crystal  space group  method  result  experimental value
TlAlGeSiO6  I41/a  r2SCAN  density 4.51 g/cm^3; E_hull (compound itself excluded from the hull) 25 meV atom⁻¹; cohesive energy Ec 5.55 eV atom⁻¹  -
LaAsTe  Pnma  r²SCAN+rVV10  density 6.64 g/cm^3; E_hull (compound itself excluded from the hull) -58 meV atom⁻¹; cohesive energy Ec 4.79 eV atom⁻¹  -
SnBeLi2Te4  Pm  r²SCAN+rVV10  density 4.97 g/cm^3; E_hull (compound itself excluded from the hull) 100 meV atom⁻¹; cohesive energy Ec 3.11 eV atom⁻¹; electronic density of states at the Fermi level N(EF) 0.30 per eV per atom  -
MoZr2C3  P6_3/mmc  r2SCAN  density 7.29 g/cm^3; cohesive energy Ec 7.37 eV atom⁻¹; electronic density of states at the Fermi level N(EF) 0.021 per eV per atom  -
Bi4CuSnIr7Te3Se8  R3  r2SCAN  density 11.10 g/cm^3; E_hull (compound itself excluded from the hull) 28 meV atom⁻¹; cohesive energy Ec 4.22 eV atom⁻¹  -
Pb3O2Br2  Pnma  r²SCAN+rVV10  density 7.68 g/cm^3; E_hull (compound itself excluded from the hull) -21 meV atom⁻¹; cohesive energy Ec 3.83 eV atom⁻¹  -
Zr2Hf14C9  P3m1  r2SCAN  density 11.75 g/cm^3; E_hull (compound itself excluded from the hull) 42 meV atom⁻¹; cohesive energy Ec 7.60 eV atom⁻¹; electronic density of states at the Fermi level N(EF) 0.47 per eV per atom  -
AlCu2Sr  P6_3/mmc  PBEsol  density 4.86 g/cm^3; E_hull (compound itself excluded from the hull) -2 meV atom⁻¹; electronic density of states at the Fermi level N(EF) 0.45 per eV per atom  -
Mg2Zr5O12  P-1  r2SCAN  density 5.20 g/cm^3; E_hull (compound itself excluded from the hull) 47 meV atom⁻¹; cohesive energy Ec 6.99 eV atom⁻¹  -
Ti3Hf2GeO12  Pc  r2SCAN  density 6.84 g/cm^3; E_hull (compound itself excluded from the hull) 21 meV atom⁻¹; cohesive energy Ec 6.82 eV atom⁻¹  -
AgLaOS  P4/nmm  r2SCAN  density 6.50 g/cm^3; E_hull (compound itself excluded from the hull) -16 meV atom⁻¹; cohesive energy Ec 5.37 eV atom⁻¹  density 6.3 g/cm³ (directly measured, not from X-ray cell, measured density)
Hf3SiO8  I-42m  r2SCAN  density 9.07 g/cm^3; E_hull (compound itself excluded from the hull) 58 meV atom⁻¹; cohesive energy Ec 7.44 eV atom⁻¹  -
AuBe4Cu8AgSi4B2S20  I-4  r2SCAN  density 4.09 g/cm^3; E_hull (compound itself excluded from the hull) 53 meV atom⁻¹; cohesive energy Ec 4.18 eV atom⁻¹  -
InNb6Sb  Pm-3  PBEsol  density 9.11 g/cm^3; E_hull (compound itself excluded from the hull) 24 meV atom⁻¹; electronic density of states at the Fermi level N(EF) 1.40 per eV per atom  -
Cu2B2Se3S  C2  r2SCAN  density 5.37 g/cm^3; E_hull (compound itself excluded from the hull) 43 meV atom⁻¹; cohesive energy Ec 4.08 eV atom⁻¹  -
Sc5S4Cl2  R-3m  r2SCAN  density 3.29 g/cm^3; E_hull (compound itself excluded from the hull) 18 meV atom⁻¹; cohesive energy Ec 5.29 eV atom⁻¹; electronic density of states at the Fermi level N(EF) 0.67 per eV per atom  -